Calculated properties

HSE run on orthorhombic CaPd2SiAs in Fmm2, orthorhombic finished: volume = 17.9 Å^3/atom
MS-PBEl run on monoclinic Pt2P3N in P21, monoclinic finished: volume = 14.1 Å^3/atom
GGA-PBEsol run on trigonal InGa2PSb2 in P3m1, trigonal, pressure: 6 GPa finished: volume = 25.1 Å^3/atom
r²SCAN run on monoclinic PbSi3C6 in Cm, monoclinic, pressure: 10 GPa finished: volume = 10.2 Å^3/atom
MACE-MPA-0 (machine-learned potential) run on hexagonal VIrGa in P-62m, hexagonal finished: volume = 14.3 Å^3/atom
r²SCAN run on TiNi2Al3 in P-3m1 finished: volume = 13.4 Å^3/atom
GGA-PBEsol run on AgCuHgGeSe4 in I-4 finished: volume = 24.2 Å^3/atom
optPBE-vdW run on tetragonal TaRuN in P4/nmm, tetragonal finished: volume = 12.3 Å^3/atom